Computed values

DFT (PBEsol) gives tantalum incorporated on the zirconium sublattice in barium zirconium oxide (BaZrO3) (I4/mcm, tetragonal) (1 of 8 replaced) (remark: doubtful) a total spin magnetic moment of the cell of 0.123 μ_B and a largest single-site spin moment (m_max) of 0.016 μ_B.